First-principles data

formula & symmetry & functional & lowest plasmon energy (best-conducting or mean polarization) [eV] \\
\hline
β-ZrSi & Cmcm & r2SCAN+rVV10, for the best-conducting or the mean polarisation & 18.28 \\